First-principles data

Ga2EuAs2O7 [R32, No. 155] / r2SCAN meta-GGA / electron occupation of the 2p subshell per oxygen atom 4.7 / VBM-referenced center of mass of the occupied O 2p partial DOS -6.41 eV
CsK2CeF6 [R3] / r2SCAN+U / local magnetic moment on Ce 0.94 μ_B
C9H9ClO3 [P2_1, No. 4] / r2SCAN+rVV10 / energy above hull (E_hull) 217 meV atom⁻¹ / cohesive energy of the solid 4.89 eV atom⁻¹ / calculated density 1.55 g/cm^3
CuBC4N4 (copper(I) tetracyanoborate) [P-43m, No. 215] / r2SCAN meta-GGA / principal EFG component V_zz at the Cu site 0.00 ×10²¹ V/m² / principal EFG component V_zz at the B site 0.00 ×10²¹ V/m² / principal EFG component V_zz at the C site -4.41 ×10²¹ V/m² / C-site field-gradient asymmetry parameter 0.00 / principal EFG component V_zz at the N site -6.59 ×10²¹ V/m² / N-site field-gradient asymmetry parameter 0.00